Calculated properties

compound; symmetry; case; method; remark; result
bare Cu(111); -; "surface Cu atom (bonded to 9 Cu, and to Al of the adsorbate; level with the adsorbate-free surface's top heavy atom; one of 3 alike) beside intact adsorbed Al2Cl6, coverage 1.14 per nm²"; r2SCAN ΔSCF on r2SCAN+rVV10 geometries; "its lab check passed, but had no case like this; partly dissociated, with a bond stretched by over 18%; at best metastable, as a reacted form is lower"; "EB(Cu 2p3/2) (EF = 0, calibrated to one experimental line) 932.79 eV; Cu 2p3/2 relative binding energy (substrate line set to zero) -0.01 eV; initial-state part of BE(Cu 2p3/2) − BE(substrate Cu 2p3/2) -0.03 eV; final-state (screening) contribution to the Cu 2p3/2 binding energy shift from the substrate line 0.02 eV"
zinc-blende Ge0.5Si0.5; F-43m, No. 216; substitutional oxygen on the germanium site (O_Ge), ordered supercell, q = -1, 1 unpaired electron, off-site O (interstitial–vacancy-like), no phonon–carrier scattering, 1×10²⁰ cm⁻³; r2SCAN + T-matrix and Boltzmann transport; "this method missed its lab check on dopants that give free carriers; leaves out scattering by the defect's spin or reorientation; the real, disordered material conducts heat much less well"; "mean inverse phonon lifetime at 0.5 THz from defect-induced force-constant changes alone 0.070 ns⁻¹; mean inverse phonon lifetime at 1 THz from defect-induced force-constant changes alone 1.4 ns⁻¹; mean inverse phonon lifetime at 1.5 THz from defect-induced force-constant changes alone 13 ns⁻¹; mean inverse phonon lifetime at 2 THz from defect-induced force-constant changes alone 150 ns⁻¹; mean inverse phonon lifetime at 3 THz from defect-induced force-constant changes alone 100 ns⁻¹; mean inverse phonon lifetime at 4 THz from defect-induced force-constant changes alone 120 ns⁻¹"
Ga dangling bond with three N back-bonds plus an added H atom near the interface between Al2SiO5 and GaN(0001); -; 0.8 Å inside GaN from interface 1, Al2SiO5/GaN on the (0001) Ga face; HSE06 hybrid DFT; "one site in one model; shallow levels aren't counted; a lower structure may be missing; a form with H as a separate proton is probably lower"; defect charge q stable over the whole GaN bandgap 0.00 e
gaseous Cr(C2Me2)(CO)4; -; name: (2-butyne)tetracarbonylchromium; G0W0@ωB97X-D3(BJ)//ωB97X-D3(BJ); not checked against measurements; "ionization energy of occupied level 7, counted from the highest, degenerate levels grouped 13.8 eV; ionization energy of occupied level 8, counted from the highest, degenerate levels grouped 14.2 eV; ionization energy of occupied level 9, counted from the highest, degenerate levels grouped 14.7 eV; ionization energy of occupied level 10, counted from the highest, degenerate levels grouped 14.8 eV; ionization energy of occupied level 11, counted from the highest, degenerate levels grouped 15.0 eV; ionization energy of occupied level 12, counted from the highest, degenerate levels grouped 15.1 eV"
gaseous YOF; -; name: fluorooxoyttrium; binary-encounter-Bethe (BEB) theory on Hartree-Fock orbitals with an ωB97M-V threshold; not checked against measurements; "total EI cross section (10 eV) 0.105 Å²; total EI cross section (12 eV) 0.646 Å²; total EI cross section (15 eV) 1.49 Å²; total EI cross section (20 eV) 2.98 Å²; total EI cross section (30 eV) 4.88 Å²; total EI cross section (50 eV) 6.68 Å²"
aqueous cleavage of the B-O bond of B(OH)F-OSi(OH)3 (a cluster model of borosilicate glass) by F⁻ with NH4⁺; -; 3 more waters included explicitly, 1 mol dm⁻³ etchant with its components already associated, proceeds associatively; ωB97M-V/C-PCM//B3LYP-D4; "this method missed its lab check; rough, as its top isn't a saddle"; "activation free energy at 25 °C (largest rise from the reactants or any earlier minimum) 81.0 kJ/mol; log10 of the per-bond transition state theory rate in s⁻¹ at 25 °C with 1 M preformed etchant complex -1.4"
dissociation step *SiH3SiH2SiH2 → *SiH2SiH2 + *SiH3 on the (110) facet of CoSi2 terminated by both Co and Si; -; -; r2SCAN+rVV10//rev-vdW-DF2; "not checked against measurements; a bond is so stretched that an adsorbate may be little more than its pieces"; reaction energy for separately adsorbed reactants and products -1.08 eV
cubic RuTi; Pm-3m, No. 221; substitutional lithium on the ruthenium site (Li_Ru); optB86b-vdW on r2SCAN geometries; not checked against measurements; defect formation energy of dissolved Li, chemical potentials fixed by bulk Li and bulk Ru 1.88 eV
a single Bi adatom on bare TaC(100); -; -; r2SCAN+rVV10; this method missed its lab check on metal adatoms; adatom adsorption energy E_ads (gas-phase atom as zero, negative if bound) -2.839 eV
indium zinc oxide (amorphous, 2 In per 1 Zn); -; "O atom (bonded to 2 In and 2 Zn; 3.16 Å from the defect) at an O vacancy holding one H (charge +1; as H on metal; the missing O was bonded to 3 In and 1 Zn; nearest metals Zn at 2.0 Å, In at 2.1 Å, In at 2.2 Å, In at 2.8 Å and In at 3.5 Å)"; r2SCAN meta-GGA; "such values missed their lab check; a learned potential made the glass; the sign means little, as η is near 1"; "¹⁷O quadrupole coupling C_Q (eQV_zz/h) -1.66 MHz; quadrupolar asymmetry parameter ηQ 0.96"
t-ZrO2(100) (space group P42/nmc) between N-terminated TiN(111) electrodes in short circuit; -; 8 cation planes thick, clamped to the polar phase's lattice, pseudocubic indices, fourfold axis in the plane along the polar phase's long axis, rock-salt TiN strained to fit the film, abrupt single-domain model, at the wider of its two interfaces; r2SCAN+rVV10; "not checked against measurements; an electrode reconstructed; the film reconstructed here"; "number of contacts per unit area between film O and electrode Ti atoms 3.8 per nm²; shortest O(film)–Ti(electrode) distance 1.88 angstrom; average O–Ti contact length (O in the film, Ti in the electrode) 1.89 angstrom; number of contacts per unit area between film Zr and electrode N atoms 3.8 per nm²; shortest Zr(film)–N(electrode) distance 2.05 angstrom; average Zr–N contact length (Zr in the film, N in the electrode) 2.21 angstrom"
wurtzite aluminum nitride; -; substitutional zirconium on the aluminum site complexed with substitutional titanium on the aluminum site (Zr_Al–Ti_Al), charge -1, spin 1/2, about Cs symmetry, nucleus: Zr with 5 N at 2.09 to 2.59 Å, part of the defect and with the most spin; DD-PBE0 on HSE06 geometries; the ground state is unsure; Voronoi spin population of the atom 0.420 electrons